DD-PBE0 on HSE06 geometries gives the Fe_Ga–Li_i complex in gallium nitride (charge +1, spin 5/2, about Cs symmetry, nucleus: Ga with 4 N at 1.94 to 1.95 Å, 3.2 Å from the atom with the most spin, mean of 2 alike) a ⁶⁹Ga quadrupole coupling constant of -2.59 MHz and a spin-up minus spin-down electron count in the atom's Voronoi cell of 0.010 electrons.
r2SCAN on r2SCAN+rVV10 geometries gives the reaction Si-C + H2S → Si-SH + H-C of one molecule with one Si-C bond in organosilicate glass (SiCOH) with 25% of the bridging O atoms replaced by CH2 (Si32C16O48H32 supercell) (at the bond with the lowest transition state found) (remark: barely checked against measurements; the glass is a bond-switching model; probably about 0.2 eV too low, to judge by coupled cluster on molecules) an activation energy relative to the molecule's lowest-energy state next to the bond of 2.36 eV.
LDA predicts that monoclinic (P21/c) HfO2 with Ce on 12.5% of the cation sites (clamped to the polar phase's (001) plane at -2% biaxial strain, in its own lowest orientation, one quasi-random Hf28Ce4O64 cell) (remark: not checked against measurements; the monoclinic phase is strongly distorted) has a shortest edge length of the pseudo-cubic unit cell of 4.932 Å, a middle pseudocubic lattice parameter of 5.114 Å and a max(a_pc, b_pc, c_pc) of 5.388 Å.
HSE06 gives Bi on Ge's site next to P on Ge's site in diamond-cubic Ge [Fd-3m] (at the measured lattice, charge +1, spin 1/2, about Cs symmetry, nucleus: Ge with 4 Ge at 2.44 to 2.45 Å, 8.35 Å from the atom with the most spin, mean of 2 alike) (remark: this charge is never the stable one) a spin-up minus spin-down electron count in the atom's Voronoi cell of 0.019 electrons, a s-orbital spin population in the atom's PAW sphere of 0.004 electrons, a l = 1 component of the spin population in the atom's PAW sphere of 0.006 electrons and a d-orbital spin population in the atom's PAW sphere of 0.001 electrons.
B2GP-PLYP-D3(BJ)//ωB97X-D3(BJ) predicts that the gas-phase ion-pair formation e⁻ + Ti(SiMe3)(OMe)3 → Ti(SiMe3)(OMe)2⁺ (rearranged) + OCH3⁻ + e⁻ (remark: not checked against measurements) has a 0 K thermochemical threshold energy of 8.85 eV.
binary-encounter-Bethe (BEB) theory on G0W0 levels//ωB97X-D3(BJ) predicts that gaseous Re(OH)2 (name: dihydroxorhenium) (remark: not checked against measurements; a ground state's spin is unsure) has a total electron-impact ionization cross section at 50 eV of 9.99 Å², a total electron-impact ionization cross section at 70 eV of 10.5 Å², a total electron-impact ionization cross section at 100 eV of 10.3 Å², a total electron-impact ionization cross section at 200 eV of 8.39 Å², a total electron-impact ionization cross section at 500 eV of 5.06 Å² and a total electron-impact ionization cross section at 1000 eV of 3.10 Å².
DD-PBE0 on HSE06 geometries predicts that the In_Sn–In_Sn complex in rutile tin dioxide [P42/mnm, no. 136] (charge 0, spin 1, about Cs symmetry, nucleus: O with 2 Sn at 2.16 to 2.18 Å and 1 In at 2.30 Å, 3.33 Å from the atom with the most spin) has a ¹⁷O isotropic hyperfine coupling constant of -25.2 MHz, a uniaxial hyperfine constant b of the oxygen-17 nucleus (A∥ = a + 2b) of -65.5 MHz, a C_Q(¹⁷O) of -13.6 MHz and a spin-up minus spin-down electron count in the atom's Voronoi cell of 0.895 electrons.
RPBE predicts that a single Co adatom on the Ir(110) surface (remark: the same calculation in r2SCAN+rVV10 missed its lab check on barriers) has a minimum activation energy for surface diffusion by hopping of 0.560 eV, an E_d (hopping, second easiest direction) of 1.137 eV and a barrier for replacement of a surface-layer atom by the adatom (exchange process) of 1.082 eV.
r2SCAN with half a core hole gives an O atom (neighbours Ga at 1.90 Å (which has 4 O), Ga at 1.97 Å (5 O), Zn at 2.01 Å (4 O), Zn at 2.12 Å (5 O)) in amorphous gallium zinc oxide with an atomic Ga:Zn ratio of 1:1 (defect-free, quenched sample 2, rearranged to a lower form, 1 eV broadening, energy scale calibrated to ZnO's measured peak) (remark: such values missed their lab check; a learned potential made the glass) an O K-edge XANES onset energy at σ = 0.25 Mb of 532.83 eV, an O K-edge absorption centroid position in the 528–548 eV window of 539.06 eV, an O K-edge NEXAFS peak position (1st of 3) of 535.2 eV, an O K-edge XAS peak position (peak 2 of 3) of 538.2 eV and an O K-edge XAS peak energy E_peak (3rd of 3) of 544.3 eV.
r²SCAN predicts that an In atom (with a share of the trapped electrons; neighbours O at 2.08, 2.15, 2.24, 2.41 and 2.48 Å; nearest metal Ga at 2.58 Å; 1.77 Å from the defect) at an O vacancy with one H 4.2 Å away (charge -1; as H on metal; the missing O was bonded to 1 In and 3 Zn; the metals nearest to the vacant site are Ga at 1.5 Å, In at 1.8 Å, Zn at 2.5 Å, Zn at 2.6 Å and Zn at 3.3 Å) in a-In–Ga–Zn–O with cation ratio In:Ga:Zn = 1:1:4 (remark: a learned potential made the glass; metals trap two of the electrons, and in HSE06 such forms are almost never as stable as charge +1) has a n_s(defect) − n_s(no defect) within the same atom's sphere of 0.09.
r²SCAN gives niobium nitride [Fm-3m, no. 225] (under a constant hydrostatic pressure of 4 GPa, in tension along [111], other stresses relaxed, stress and strain counted from the hydrostatic state) (remark: in r2SCAN the structure is unstable, or nearly so, even before it's strained) a relative change in volume ΔV/V_0 under 1% tensile strain of 0.2 %, a relative change in volume ΔV/V_0 under 2.5% tensile strain of 0.5 %, a relative change in volume ΔV/V_0 under 5% tensile strain of 1.0 %, a relative change in volume ΔV/V_0 under 7.5% tensile strain of 1.6 %, a relative change in volume ΔV/V_0 under 10% tensile strain of 2.0 % and a relative change in volume ΔV/V_0 under 12.5% tensile strain of 2.3 %.
B2GP-PLYP-D3(BJ)//ωB97X-D3(BJ) predicts that the gas-phase dissociative electron attachment e⁻ + FeCpEt(CO)2 → FeCp(CO)2 + C2H5⁻ (remark: not checked against measurements; spin-contaminated) has a 0 K thermochemical threshold energy of 2.36 eV.
r²SCAN predicts that an O atom (bonded to 2 In and 1 Zn; 2.69 Å from the defect) at an O vacancy (charge 0; the missing O was bonded to 3 In and 1 Zn; nearest metals In at 1.8 Å, In at 2.0 Å, Zn at 2.5 Å, In at 2.7 Å and In at 3.5 Å) in amorphous indium zinc oxide with an atomic In:Zn ratio of 1:3 (remark: not checked against measurements; a learned potential made the glass; it may ionize in a larger cell; with the core hole its sign may differ) has an initial-state oxygen 1s core-electron binding energy minus its mean value in the film without defects of -0.32 eV and an initial-state ΔBE(O 1s) vs. the same atom without the defect of 0.14 eV.
HSE06 on r2SCAN geometries gives an O atom (neighbours Zn at 1.87 Å (which has 3 O), Zn at 1.98 Å (4 O), Zn at 2.04 Å (4 O), Zn at 2.07 Å (5 O); 2.93 Å from the defect) at an O vacancy (charge +2; the missing O was bonded to 2 Ga and 1 Zn; nearest metals Ga at 1.4 Å, Zn at 2.2 Å, Ga at 2.5 Å, Zn at 2.7 Å and Zn at 2.8 Å) in a-In–Ga–Zn–O with cation ratio In:Ga:Zn = 2:1:3 (remark: such values missed their lab check; a learned potential made the glass; includes a lasting rearrangement of the glass) a ¹⁷O quadrupole coupling C_Q (eQV_zz/h) of 1.29 MHz and an asymmetry parameter η of the electric field gradient tensor of 0.58.
B2GP-PLYP-D3(BJ)//ωB97X-D3(BJ) gives the gas-phase ion-pair formation e⁻ + Mo(acac)3 → Mo(acac)2⁺ + acac⁻ + e⁻ (acac: acetylacetonato) (remark: not checked against measurements) a 0 K thermochemical threshold energy of 7.31 eV.
HSE06 on r2SCAN geometries gives an Si interstitial at the Si-terminated core of the Lomer dislocation (pure edge) in silicon carbide [F-43m, no. 216] (Burgers vector 1/2⟨110⟩, line along ⟨110⟩, glide plane (001), core structure: 5/7 ring, one defect per 12.3 Å of line) (remark: the same calculation in r2SCAN missed its lab check in Si; an electronic state is unsure; the crystal between the cell's cores is strongly sheared) a segregation energy to the dislocation with E_F at VBM + 0.34 eV, sign chosen so that positive means attraction of 4.82 eV and a segregation energy to the dislocation with E_F at VBM + 2.18 eV, sign chosen so that positive means attraction of 7.88 eV.
r2SCAN-D4//ωB97X-D3(BJ) gives the gas-phase dissociative electron attachment e⁻ + Ge(MeCp)2 → Ge(MeCp) + MeCp⁻ (remark: not checked against measurements) a 0 K thermochemical threshold energy of 1.02 eV.
a mean-field microkinetic model on r2SCAN+rVV10//rev-vdW-DF2 (worse than guessing on published processes) gives thermal ALD of CuAl on Al/Cu-terminated η2-CuAl(001) (axes b < c < a) from [Cu(Me-amd)]2, then Al(CH3CH(CH2)CH3)3 (doses: 10 Pa for 2 s then 100 Pa for 10 s, with 5 s purges, Me-amd: N,N'-dimethylacetamidinate) (remark: this model missed its lab check; growth from the precursor alone may be false; the precursor already loosens a ligand as it lands; the model has no sink for the precursor's carbon, so any that stays limits growth; no growth of CuAl, with solid AlN favoured; that may be false, as this functional puts deposition too far uphill; the co-reactant alone keeps depositing its own metal; not yet steady) a net Al loading per cycle at T = 100 °C of 0.00 atoms/nm² and a net Cu loading per cycle at T = 100 °C of 0.00 atoms/nm².
HISS + one-dimensional multiphonon theory with HSE06 coupling predicts that Re_Zn in zinc oxide (net spin 2 μB at charge +3 and 3 μB at charge +2) (remark: from an extrapolated curve; near or past the s-wave limit, so it only shows fast capture; such values missed their lab check badly, and real capture can be far faster) has an electron capture cross section by direct multiphonon emission at 300 K for the defect in charge state +3 of 9.2e-13 cm².
RPBE at r2SCAN's lattice predicts that Mg on Ga's site next to O on P's site in zinc-blende GaP [F-43m] (charge 0, C3v symmetry, local vibrational mode: the 2nd highest of 2, 2-fold degenerate, in a phonon gap) (remark: its lab check passed, but had no case like this; the cell may be too small) has a harmonic wavenumber for a supercell of 64 lattice sites with single-k-point sampling of 280 cm⁻¹.
r2SCAN+rVV10 predicts that the reaction O-BEt2* + NH3 → O-BEt(NH2)* + C2H6 (co-reactant's ligand exchange; following O-H* + BEt3 → O-BEt2* + C2H6; the grafted B is bonded to one O of the surface) on α-cristobalite SiO2(101) with a single-silanol density of 4.9 nm⁻² (1.63 nm² cell) has an E_HOMO − E_vac of the slab after the reaction step with any gaseous product removed of -7.06 eV, a slab LUMO energy relative to vacuum after the reaction step (any gaseous product removed) of -1.23 eV and an outward dipole of the supercell after the reaction and removal of any gaseous by-product, minus that of the pre-reaction surface of 0.25 e Å.
r2SCAN ΔSCF on r2SCAN+rVV10 geometries predicts that a surface O atom (bonded to 3 La, and to Si of the adsorbate; 0.6 Å above the adsorbate-free surface's top heavy atom) beside reacted SiCl4 (split into Cl3Si (on La and O) and Cl (on La)) on hexagonal La2O3 with a bare (0001) surface (coverage 0.83 per nm²) (remark: its lab check passed, but had no case like this; the substrate's O line converged slowly; other products may be lower; a little less sure, as it converged slowly) has an O 1s core-level shift with respect to the substrate line of 2.89 eV and a final-state contribution to the O 1s core-level shift relative to the substrate peak of 1.01 eV.
LAK on r2SCAN geometries predicts that an O atom (bonded to 1 In, 2 Ga and 1 Zn at 1.90 to 2.31 Å) in a-In–Ga–Zn–O with cation ratio In:Ga:Zn = 3:1:1 (defect-free, quenched sample 6) (remark: such values missed their lab check; a learned potential made the glass) has a ¹⁷O quadrupole coupling C_Q (eQV_zz/h) of 3.20 MHz.
r2SCAN molecular dynamics gives the recoil ejection of WCl from the surface of (110)-oriented tungsten with 3.5 × 10¹⁴ chlorine atoms/cm² added to its bare surface (kick along the outward normal to the group WCl as a whole with ligands that it shared with its neighbours, which has 10 W-W and 2 Cl-W bonds to the surface and whose W lies 1.91 Å below the highest atom, 0.85 nm² cell at 0 K, one trajectory after a recoil of 12.74 eV) a net rise of the WCl over the first 16.14 fs of 0.530 Å, a net rise of the WCl over the first 33.46 fs of 1.05 Å, a net rise of the WCl over the first 52.17 fs of 1.57 Å, a net rise of the WCl over the first 71.94 fs of 2.04 Å, a net rise of the WCl over the first 94.35 fs of 2.50 Å and a net rise of the WCl over the first 124.47 fs of 3.02 Å.
r2SCAN+rVV10//rev-vdW-DF2 predicts that the reaction TiCpCl3* + H* → TiCl3* + CpH* on Si-terminated C54-TiSi2(111) precovered with 13.9 H per nm² (1.36 nm² cell) (remark: the same calculation in rev-vdW-DF2 missed its lab check on clean surfaces' barriers; the surface itself rearranges; the barrier may be too high, as the path starts above the reactants' lowest state; the layer rearranges into a higher form than its reference, and a lower one may exist; may include a further rebuilding of the surface; only an estimate, as no saddle converged; further bonds break past the saddle) has an E_a relative to separately adsorbed reactants of 4.15 eV.
LAK on r2SCAN geometries predicts that a Zn atom (bonded to 4 O; 3.05 Å from the defect) at an O vacancy (charge 0; the missing O was bonded to 3 In; nearest metals In at 1.9 Å, In at 2.0 Å, In at 2.5 Å, Zn at 3.0 Å and Zn at 3.1 Å) in amorphous indium zinc oxide with an atomic In:Zn ratio of 2:1 (remark: such values missed their lab check; a learned potential made the glass) has a C_Q (e²qQ/h) of ⁶⁷Zn of -18.0 MHz.
PBEsol on rescaled r2SCAN geometries predicts that N bound to the V vacancy in vanadium disilicide [P6222, no. 180] (remark: not checked against measurements) has a common logarithm of the vacancy content per matrix atom that puts half of the N in N–vacancy complexes at 100 °C of -11.9, a common logarithm of the vacancy content per matrix atom that puts half of the N in N–vacancy complexes at 400 °C of -7.1 and a common logarithm of the vacancy content per matrix atom that puts half of the N in N–vacancy complexes at 800 °C of -4.9.
HSE06 predicts that the H-decorated V_As near the interface between Al2O3 and cation-terminated In0.5Ga0.5As(001) (2.0 Å into the In0.5Ga0.5As from interface 1, the upper cation-terminated (001) face of In0.5Ga0.5As against Al2O3) (remark: one site in one model; one charge is only metastable; the passivant doesn't stay bonded at the defect; includes a wider rearrangement of the stack; its depth differs with its charge; this method missed its lab check) has an E_t − E_v (+4/+2), In0.5Ga0.5As of -0.15 eV and an E_t − E_v (+1/0), In0.5Ga0.5As of -0.02 eV.
r²SCAN gives Si hopping between interstitial positions in zincblende zinc sulphide (path: the lowest for long-range travel, charge 0) (remark: not checked against measurements) a migration energy barrier of 0.59 eV.
optB88-vdW//rev-vdW-DF2 predicts that the decomposition of adsorbed Rh(acac)3 to adsorbed Rh(acac)2 and adsorbed acetylacetonate on the rhodium (211) surface precovered with 11.2 boron atoms per square nanometer (1.78 nm² cell, acac: acetylacetonate) (remark: the same calculation in rev-vdW-DF2 missed its lab check on clean surfaces' barriers; DFT didn't follow the whole path) has an apparent activation barrier, referenced to the gas-phase reactant of -1.51 eV.
r²SCAN predicts that substitutional Al on the Ru sublattice at the Σ7 (321)/[-111] STGB in CsCl-type RuAl (substituting for Ru 1.4 Å from the boundary plane, one antisite atom per 1.00 nm²) (remark: not checked against measurements) has an energy change on moving the solute from a substitutional site in bulk RuAl to the segregation site of -0.45 eV.
HSE06-D3(BJ)//r2SCAN+rVV10 predicts that the ligand transfer F* + TiCl4 → Cl* + TiFCl3, which hands Cl to a top Y atom (originally bonded to 8 F) on YF3(010) (1.66 nm² cell) (remark: not checked against measurements) has an initial-state adsorption energy E_ads (negative values indicate binding) of -1.09 eV, an overall reaction energy, separated reactants to separated products of -0.14 eV, a reaction energy before product desorption, relative to the separated reactants of -1.23 eV and a desorption energy of the gaseous reaction product of 1.09 eV.